- monoclinic hafnia, Sc_Hf center, charge +1, spin 1, about C1 symmetry, nucleus: O with 3 Hf at 2.05 to 2.20 Å, 4.03 Å from the atom with the most spin: HSE06 hybrid DFT (remark: a lower, rearranged state exists) p-orbital spin population in the atom's PAW sphere 0.090 electrons
- α-aluminum oxide, La_Al–Y_Al pair, charge +2, spin 1, about C1 symmetry, nucleus: O with 3 Al at 1.87 to 2.01 Å and 1 O at 2.11 Å, with the most spin: HSE06 hybrid DFT p-orbital spin population in the atom's PAW sphere 0.498 electrons
- wurtzite AlN (P63mc), Be on Al's site, charge 0, spin 1/2, about C3v symmetry, nucleus: Be with 3 N at 1.72 Å, part of the defect, 2.57 Å from the atom with the most spin: HSE06 hybrid DFT p-orbital spin population in the atom's PAW sphere -0.002 electrons
- wurtzite GaN (P63mc), Ru on Ga's site, charge +2, spin 1/2, about Cs symmetry, nucleus: N with 1 Ru at 1.88 Å and 3 Ga at 2.02 to 2.07 Å, 1.88 Å from the atom with the most spin: HSE06 hybrid DFT p-orbital spin population in the atom's PAW sphere 0.036 electrons
- monoclinic zirconium dioxide, In_Zr center, charge +1, spin 1, about C1 symmetry, nucleus: O with 2 Zr at 2.08 to 2.13 Å and 1 O at 2.32 Å, 2.98 Å from the atom with the most spin: HSE06 hybrid DFT (remark: a lower, rearranged state exists) p-orbital spin population in the atom's PAW sphere 0.541 electrons
- alpha-quartz GeO2 (P3121), Al on Ge's site next to N on O's site, charge 0, spin 1, about C1 symmetry, nucleus: O with 1 Al at 1.71 Å and 1 Ge at 1.72 Å, 2.76 Å from the atom with the most spin: HSE06 hybrid DFT p-orbital spin population in the atom's PAW sphere 0.042 electrons
- rutile titania, Al_Ti–F_O pair, charge +1, spin 1/2, about C1 symmetry, nucleus: O with 2 Ti at 1.87 to 2.03 Å and 1 Al at 1.93 Å, 2.66 Å from the atom with the most spin: HSE06 hybrid DFT p-orbital spin population in the atom's PAW sphere 0.026 electrons
- alpha-quartz silicon dioxide (P3₂21), Hf_Si–Oᵢ pair, charge +2, spin 1, about C1 symmetry, nucleus: O with 1 O at 1.22 Å and 1 Si at 1.90 Å, 1.22 Å from the atom with the most spin: HSE06 hybrid DFT p-orbital spin population in the atom's PAW sphere 0.572 electrons